{"compound": "(100) GeSiN2O surface", "space_group": "P21, monoclinic", "system": "14.4 Å film", "method": "PBE+D3(BJ)", "calculated E_g^dir [eV]": 3.099}